a bilayer of GaSe-type Ga2SeTe (Te-Ga-Ga-Se from the bottom) on SnSe2 sliding from AbC AccA to AbC BaaB stacking, sites lettered from the bottom, anions in capitals, strained to a common lattice / LDA (remark: not checked against measurements; rough, as the gap is nearly or fully closed) / change in electrostatic potential difference across the slab (vacuum above minus vacuum below) -21.6 mV / 2D switchable OOP polarization (half the absolute change in dipole moment per area) 0.096 pC/m / sliding barrier out of AbC AccA stacking 34.46 meV per unit cell / ΔE/A for sliding out of AbC AccA stacking 2.729 meV Å⁻² / E_barrier for interlayer sliding out of AbC BaaB stacking 11.64 meV per unit cell / peak interlayer shear stress out of AbC AccA stacking 519 MPa
CO adsorbed on zinc-blende ZnS(110), with one H2S for each top Zn, a third of them split into SH and H, coverage 0.82 per nm², intact / ωB97M-V//r2SCAN+rVV10 (remark: not checked against measurements; the surface is metastable, as it has a lower form) / adsorption energy, defined as E(adsorbate/surface) − E(surface) − E(free adsorbate) -0.20 eV
GaAs (space group F-43m) doped with 3.4×10²⁰ cm⁻³ Hf occupying 1.56% of the Ga sublattice, periodic array of neutral dopants, at the undoped r2SCAN lattice, no spin-orbit coupling / TASK on r2SCAN geometries (remark: not checked against measurements) / spin magnetic moment per dopant atom 0.98 μB / magnetisation projected onto the Hf atom 0.56 μB / magnetic moment on the atoms neighboring Hf -0.09 μB
single Re adatom at a B-type step on Re(0001) / transition-state theory on RPBE with r2SCAN+rVV10's prefactor (remark: the same calculation in r2SCAN+rVV10 missed its lab check on barriers) / terrace site-to-site jump frequency per path at 25 °C 8700 s⁻¹ / terrace site-to-site jump frequency per path at 100 °C 440000 s⁻¹ / terrace site-to-site jump frequency per path at 250 °C 3.8e+07 s⁻¹ / terrace site-to-site jump frequency per path at 400 °C 4.4e+08 s⁻¹
amorphous Ga-Zn-O with Ga:Zn = 2:1, Ga atom (neighbours O at 1.87, 1.87 and 1.93 Å; H at 1.55 Å; nearest metal Zn at 2.80 Å; 1.55 Å from the defect) at an O vacancy holding two H (charge 0; as two H on metals; the missing O was bonded to 2 Ga and 1 Zn; nearest metals Ga at 1.7 Å, Ga at 1.9 Å, Zn at 2.0 Å, Zn at 3.0 Å and Ga at 3.1 Å) / LAK on r2SCAN geometries (remark: such values missed their lab check; a learned potential made the glass) / C_Q(⁷¹Ga) -25.1 MHz / quadrupole asymmetry parameter η 0.25
gaseous Ga(allyl)Me2, name: (allyl)dimethylgallium / G0W0@ωB97X-D3(BJ)//ωB97X-D3(BJ) (remark: not checked against measurements) / ionisation energy of occupied level 8, counted from the highest, degenerate levels grouped 14.6 eV / ionisation energy of occupied level 9, counted from the highest, degenerate levels grouped 16.0 eV / ionisation energy of occupied level 10, counted from the highest, degenerate levels grouped 18.4 eV / ionisation energy of occupied level 11, counted from the highest, degenerate levels grouped 21.7 eV / ionisation energy of occupied level 12, counted from the highest, degenerate levels grouped 24.9 eV / ionisation energy of occupied level 13, counted from the highest, degenerate levels grouped 25.2 eV
amorphous multicomponent oxide with In, Ga and Zn cations in a mole ratio of 3:2:1, O atom (bonded to 1 In and 2 Ga at 1.85 to 2.17 Å), defect-free, quenched sample 7 / r²SCAN (remark: such values missed their lab check; a learned potential made the glass) / ¹⁷O quadrupolar coupling constant C_Q 5.37 MHz / quadrupole asymmetry parameter η 0.20
Ru(0001) surface with a 1/4 ML p(2×2) oxygen adlayer in hcp hollow sites, C atom (bonded to 2 H, N and C; C-N 1.40 Å, C-C 1.52 Å; one of 3 alike) of intact adsorbed Hf(NEt2)4, coverage 0.57 per nm² / r2SCAN ΔSCF on r2SCAN+rVV10 geometries (remark: not checked against measurements) / core-level C 1s binding-energy shift (relative to C bonded to 2 H, N and C in gaseous Hf(NEt2)4, a mean over 8 such atoms, after adding the adsorbate-free surface's work function) -0.32 eV / initial-state part of the C 1s shift (relative to C bonded to 2 H, N and C in gaseous Hf(NEt2)4, a mean over 8 such atoms, after adding the adsorbate-free surface's work function) 2.12 eV / final-state (screening) part of the C 1s shift (relative to C bonded to 2 H, N and C in gaseous Hf(NEt2)4, a mean over 8 such atoms, after adding the adsorbate-free surface's work function) -2.44 eV
reaction 5 MoH2Cp2(g) + 3 SiH3N(CH3)2(g) → Mo5Si3(s) + 10 CpH(g) + 3 CH3NCH2(g) + 6 H2(g) / r2SCAN+rVV10//rev-vdW-DF2 (remark: this method missed its lab check, putting depositions too far uphill) / ΔE_elec of reaction 2.83 eV / reaction free energy at 200 °C with each gas at 1 bar -5.25 eV / reaction free energy at 300 °C with each gas at 1 bar -6.86 eV / reaction free energy at 400 °C with each gas at 1 bar -8.44 eV
single Mo adatom at a type-A step edge (square microfacet) of Os(0001) / r2SCAN+rVV10 (remark: this method missed its lab check on barriers) / upper-terrace diffusion barrier (hopping) 0.678 eV / Ed for hopping along the lower side of the step edge 1.463 eV / interlayer hopping barrier Ea, upper step edge → lower terrace 1.045 eV / additional step-edge barrier for hopping down, taken as descent saddle energy minus terrace saddle energy 0.381 eV / push-out barrier for step descent, from the upper edge 1.035 eV / Ehrlich–Schwoebel barrier for exchange (step-descent saddle energy minus terrace saddle energy) 0.372 eV
amorphous Ga-Zn-O with Ga:Zn = 1:1, Ga atom (neighbours O at 1.81, 1.89 and 1.89 Å; H at 1.83 Å; nearest metal Ga at 2.54 Å; 1.55 Å from the defect) at an O vacancy holding one H (charge 0; as H on metal; the missing O was bonded to 3 Ga; nearest metals Ga at 1.6 Å, Ga at 2.0 Å, Ga at 2.1 Å, Zn at 3.2 Å and Zn at 3.3 Å) / HSE06 on r2SCAN geometries (remark: a learned potential made the glass; it may ionize in a larger cell; this form is never the stable one in HSE06) / spin-up minus spin-down s-electron count in the atomic PAW sphere 0.044 electrons / l = 1 projected spin population in the atom's PAW augmentation sphere 0.050 electrons / d spin density integrated over the atom's PAW sphere 0.021 electrons
a shorted capacitor of polar (Pca21) Hf0.5Zr0.5O2 (001) between Mo(110) electrodes, 8 cation planes thick, ordered alloy, bcc Mo strained to fit the film, abrupt single-domain model, polarization counted from cubic fluorite, with Ti in place of the metal of the electrode's first plane at its top interface, polarized toward the top interface / RPBE on r2SCAN+rVV10 geometries (remark: not checked against measurements; a band edge is near the Fermi level in r2SCAN+rVV10, so carriers may spill into the film) / electric field in the film perpendicular to the interfaces (positive in the polarisation direction) -5.8 MV/cm
a Si vacancy near the interface of nitrided SiO2 on the polar faces of 4H-SiC, 0.6 Å into the 4H-SiC from interface 1, the Si face, (0001), of 4H-SiC against nitrided SiO2, at a site bonded to 3 C + 1 N / r²SCAN (remark: one site in one model; a metastable level in HSE06; a broken-symmetry spin state; the same calculation in HSE06 missed its lab check) / -1/-2 CTL referenced to the 4H-SiC VBM 1.63 eV
the reactant complex of the gas-phase abstraction ZrF4 + GeH3 → ZrF3 + GeH3F, doublet / PBE0-D3(BJ)//ωB97X-D3(BJ) (remark: not checked against measurements) / H − H(separated reactants) at 298 K -13.6 kJ/mol
hydroxylated bixbyite In2O3(111) surface with a bridging OH density of 3.4 nm⁻², reaction O-H* + ZrCp(NMe2)3 → O-Zr(C5H5)(NMe2)2* + HNMe2 (first ligand exchange), 1.78 nm² cell / r2SCAN+rVV10 / Bader partial charge of the reacting hydrogen atom at the transition state 0.57 e / Bader partial charge of the reacting zirconium atom at the transition state 2.37 e / Bader partial charge of the reacting nitrogen atom at the transition state -1.18 e
wurtzite GaN, defect pair of a substitutional Ge impurity at the Ga site and a substitutional Li impurity at the Ga site, net spin 2 μB at charge +1 and 1 μB at charge 0 / r²SCAN (remark: one charge would lose its carrier to a band; such energies were too low in their lab check) / Eem for electron capture at q = +1 (vertical, if radiative) 2.15 eV / vertical photoionisation energy for hole release from charge state +1 0.21 eV
abstraction reaction Cu(dmap)2 + OH -> Cu(CH3N(CH2)CH2CH(CH3)O)(dmap) + H2O (gas phase), dmap: 1-dimethylamino-2-propoxide / transition-state theory with Eckart tunneling on r2SCAN-D4//ωB97X-D3(BJ) (remark: not checked against measurements; spin-contaminated; overstated, as the saddle lies below the reactants) / log10 k at 100 °C (high-pressure limit, k in cm³ molecule⁻¹ s⁻¹) -9.3 / log10 k at 200 °C (high-pressure limit, k in cm³ molecule⁻¹ s⁻¹) -9.3 / log10 k at 300 °C (high-pressure limit, k in cm³ molecule⁻¹ s⁻¹) -9.7 / log10 k at 400 °C (high-pressure limit, k in cm³ molecule⁻¹ s⁻¹) -10.2
rhombohedral YOF (#166), substitutional Nb impurity at the Y site / r²SCAN (remark: this charge state isn't settled) / Nb–O nearest-neighbour bond length for charge -2 2.05 Å / niobium displacement from the lattice site in the -2 charge state 0.87 Å / Nb–O nearest-neighbour bond length for charge -3 2.03 Å / niobium displacement from the lattice site in the -3 charge state 0.67 Å
bulk BAs (F-43m) in which Si substitutes for 6.25% of the As (N_Si = 2.3×10²¹ cm⁻³), periodic array of neutral dopants, at the undoped r2SCAN lattice, no spin-orbit coupling / HSE06 on r2SCAN geometries (remark: not checked against measurements) / ratio of free-hole concentration to dopant concentration 1 / calculated forbidden energy gap of the dopant-free host 1.820 eV
reaction TiCpCl3* → TiCpCl2* + Cl* on Si-terminated C54-TiSi2(111) precovered with 8.8 Si per nm², 1.36 nm² cell / harmonic transition-state theory on RPBE//rev-vdW-DF2 (remark: may be too fast, as any rise to the separated fragments isn't counted; the reactant is unbound in this method, so this means little) / log10(kf/s⁻¹) at 200 °C 3.9 / log10(kf/s⁻¹) at 300 °C 5.4 / log10(kf/s⁻¹) at 400 °C 6.4
wurtzite AlN (#186), defect pair of a substitutional Mg impurity at the Al site and the Al vacancy, charge 0, spin 1, about Cs symmetry, nucleus: Al with 4 N at 1.85 to 1.90 Å, 4.65 Å from the atom with the most spin, mean of 2 alike / DD-PBE0 on HSE06 geometries (remark: the ground state is unsure; may be spin-contaminated; the isotropic part lacks core polarization) / isotropic component of the aluminum-27 hyperfine interaction 14.7 MHz / ²⁷Al anisotropic hyperfine constant b (A∥ = a + 2b) -0.78 MHz
hydrogen interstitial in a-Ga2O3, 180-atom sample no. 4 / DD-PBE0 + transition-state theory with r2SCAN prefactors (remark: a learned potential made the glass; the activation energy is too high, to judge by measurements) / log10 of the defect diffusion coefficient in cm²/s for charge state +1 at 100 °C -17.5 / log10 of the defect diffusion coefficient in cm²/s for charge state +1 at 200 °C -14.1 / log10 of the defect diffusion coefficient in cm²/s for charge state +1 at 300 °C -11.9
quartz (SiO2) (#154), defect pair of a substitutional S impurity at the O site and a substitutional Zr impurity at the Si site, net spin 0 μB at charge +2 and 1 μB at charge +1, in a metastable form at charge +2 / HSE (remark: it has rearranged away from the named sites; a lower electronic state was found; one vibration describes it poorly; such values missed their lab check) / S (q = +2, from the q = +1 geometry) 49 / effective phonon energy ħΩ in charge state +2, along the +2/+1 configuration coordinate 40 meV / S (q = +1, from the q = +2 geometry) 160 / effective phonon energy ħΩ in charge state +1, along the +2/+1 configuration coordinate 20 meV / PL FWHM (0 K, electron capture, initial charge +2) 0.77 eV
monoclinic HfO2(-111):S (3.1 S per nm² in place of O, initially bare), recoil ejection of HfS from the surface, kick along the outward normal to the group HfS as a whole with ligands that it shared with its neighbours, which has 4 Hf-O, 1 Hf-S and 1 S-Hf bonds to the surface and whose Hf lies 1.48 Å below the highest atom, 1.31 nm² cell at 0 K / r2SCAN molecular dynamics (remark: not checked against measurements) / kinetic energy left in the outward centre-of-mass motion of HfS2 once free of the surface, estimated for a recoil of 19.35 eV 2.1 eV / kinetic energy left in the outward centre-of-mass motion of HfS2 once free of the surface, estimated for a recoil of 25.01 eV 6.64 eV